PbHfN2 (P-3m1) | vdW-DF3-opt2 | mass density: 10.73 g/cm³ | energy relative to competing phases: 251 meV/atom
Zn4Ga7O4N7HF (Pm), (100) slab | r2SCAN+rVV10 | electron affinity Eea calculated with a semilocal XC functional: 6.65 eV | semilocal ionisation potential IP = E_vac − EV: 8.06 eV